Calculated properties

LaRu2P2 (I4/mmm)
functional: PBE
average DOS within approximately ±0.2 eV of the Fermi level: 0.537 states/eV per atom

Ti3AlN4 (P3m1), (11-20) surface, 8.0 Å film
functional: r2SCAN
remark: doubtful: the cell isn't fully relaxed
average DOS within approximately ±0.2 eV of the Fermi level: 0.259 states/eV per atom

hexagonal Mn3Ga
functional: PBE
remark: not the ground state; doubtful: the run may have ended in a false, metastable or unconverged electronic or spin state
average DOS within approximately ±0.2 eV of the Fermi level: 1.633 states/eV per atom
spin polarization P close to the Fermi level: 49.89 %
maximum spin magnetic moment on a single atom: 1.306 μ_B
observed: ordered moment 2.4 μB (D0_19, for Mn)

TaWS2Se2 (Pm)
functional: PBE
average DOS within approximately ±0.2 eV of the Fermi level: 0.458 states/eV per atom

Mn2FeSn (Ama2)
functional: PBEsol
average DOS within approximately ±0.2 eV of the Fermi level: 0.819 states/eV per atom
spin polarization P close to the Fermi level: 24.66 %
maximum spin magnetic moment on a single atom: 1.801 μ_B

Bi-I
functional: PBEsol
remark: doubtful
average DOS within approximately ±0.2 eV of the Fermi level: 0.080 states/eV per atom

TaTiSi2, (100) film, about 10 Å thick (on the ordered crystal's own axes)
functional: r2SCAN
average DOS within approximately ±0.2 eV of the Fermi level: 0.586 states/eV per atom

BaSn5, (11-20)-cut slab, t ≈ 8 Å, outermost Sn atoms replaced with Ge
functional: LDA
remark: doubtful
average DOS within approximately ±0.2 eV of the Fermi level: 0.781 states/eV per atom

SrLaCuO4(100) surface (I4mm), film 9.5 angstroms in thickness
functional: vdW-DF-cx
average DOS within approximately ±0.2 eV of the Fermi level: 0.267 states/eV per atom

BaMnGe (P4/nmm), (100) surface, 3.9 Å film
functional: PBE
remark: doubtful: this method may have relaxed the cell to another structure than the given one
average DOS within approximately ±0.2 eV of the Fermi level: 0.925 states/eV per atom
spin polarization P close to the Fermi level: -14.88 %
maximum spin magnetic moment on a single atom: 3.036 μ_B

MnFeSe2(11-20) surface (P-3m1), film 5.7 angstroms in thickness
functional: PBE
average DOS within approximately ±0.2 eV of the Fermi level: 0.871 states/eV per atom
spin polarization P close to the Fermi level: -15.26 %
maximum spin magnetic moment on a single atom: 3.772 μ_B

AlCu(11-20) surface (P-6m2), film 12.4 angstroms in thickness
functional: LDA
average DOS within approximately ±0.2 eV of the Fermi level: 0.298 states/eV per atom